Simulation summary

DFT-PBEsol run on ordered K₀.₅Na₀.₅BaBr₃ (R3, #146) (remark: doubtful) finished: hole eff. mass (directional harmonic avg.) = 1.424 m0
DFT (LDA) run on ZrMo2O8 (P-3m1) finished: hole eff. mass (directional harmonic avg.) = 3.161 m0
DFT (r2SCAN) run on MnGa₂S₂Se₂ (P1, #1) finished: hole eff. mass (directional harmonic avg.) = 0.495 m0, modulus of rigidity (Hill average) = 22.73 GPa, Young's modulus E in the Hill approximation = 57.73 GPa, largest atomic spin magnetic moment = 4.364 μB, Poisson's ratio from the Hill-averaged bulk and shear moduli = 0.270, longitudinal acoustic velocity (polycrystalline average) = 4.145 km/s
DFT (r2SCAN) run on ordered Cs₀.₅K₀.₅Te₀.₅Se₀.₅ (P3m1, #156), keeping the CsRbTeSe lattice finished: hole eff. mass (directional harmonic avg.) = 1.760 m0